First-principles data

| compound | space group | functional | CIE L* | CIE a* | CIELAB b* (+ yellow, − blue) | C* value in CIELAB color space |
|---|---|---|---|---|---|---|
| Mg4Ir2InSn | P-6m2, no. 187 | r²SCAN | 77 | 3 | 12 | 12 |
| MgZrAu4 | Cmmm, no. 65 | r²SCAN | 76 | -4 | -2 | 5 |
| SrIrPd2Al4 | R-3m, no. 166 | r²SCAN | 79 | -3 | 19 | 19 |
| Ca3Al2Ge2 | Immm, no. 71 | r²SCAN | 73 | 0.00 | 0.00 | 0.00 |
| SrInAlGe2 | P3m1, no. 156 | r²SCAN | 75 | 2 | -6 | 6 |
| BC8 Si | - | r²SCAN | 75 | -1 | -7 | 7 |
| La2Rh3Ga5 | Ibam | r²SCAN | 74 | 4 | 3 | 5 |
| La3Zn11 | Immm, no. 71 | r²SCAN | 84 | 0.00 | 0.00 | 0.00 |
| TiPt2Au | P4/mmm | r²SCAN | 80 | 0.00 | -1 | 1 |
| La4Rh3 | I-43d, no. 220 | r²SCAN | 79 | -1 | 1 | 1 |
| Rh2Pt3Cu | P4/mmm | r²SCAN | 89 | 0.00 | 3 | 3 |
| Sr5Si3 | I4/mcm, no. 140 | r²SCAN | 73 | -1 | -4 | 4 |
| La6GaSn | P4/mmm, no. 123 | r²SCAN | 84 | -1 | 4 | 4 |
| L10 Ni2FeGa | I4/mmm | r²SCAN | 80 | -2 | -1 | 3 |
| NiAgIn4 | P4/mmm, no. 123 | r²SCAN | 87 | -5 | -5 | 7 |
| V5WRu4 | P4/mmm | r²SCAN | 82 | 1 | -2 | 2 |